DFT results

[optB86b-vdW] monoclinic TiTe3 [P21/m, #11], (100) slab: work function φ = 4.84 eV
[r²SCAN] tetragonal Zr2PbO2 [I4/mmm, #139], interstitial helium (remark: in a cell of 20 atoms): binding energy of a single interstitial He atom = -2.52 eV, change in cell volume induced by one extra helium atom = 6.4 Å^3
[r²SCAN] orthorhombic Cu5Pd5La2 [Pmmm, #47]: energy cost of the most favourable interchange of two atoms of different species = 0.02 eV
[r2SCAN+rVV10] cubic BaK6Br8 [Fm-3m, #225], (100) slab: E_vac − E_CBM (semilocal DFT) = 1.37 eV, ionization potential (semilocal DFT) = 6.51 eV
[HSE] rhombohedral C60 polymer (C) [R-3m]: calculated minimum direct band gap = 1.45 eV; vs observed: C (diamond, Fd-3m): smallest direct gap = 7.12 eV (single crystal, 133 K, reflectance)
[r²SCAN] tetragonal Sn2Cu2Ca [P4/nmm, #129], (102) slab: work function φ = 4.06 eV
[r²SCAN] alpha-PbO2-type GeO2: theoretical density = 6.35 g cm⁻³, formation energy with respect to competing phases = 36 meV per atom, cohesive energy = 4.97 eV/atom; vs observed: GeO2 (phase not stated): density = 4.25 g/cm³, cohesive energy = 5.01 eV per atom (heats of formation)
[r²SCAN] monoclinic Pd7Mn3 [C2/m, #12], (20-1) slab: work function φ = 4.58 eV